Simulation summary

Formula  Space group  System  Method  Calculated electronic band gap [eV]
CoPt3Ni2  Cmmm  (010) surface, film 5.7 angstroms in thickness  WC  0.00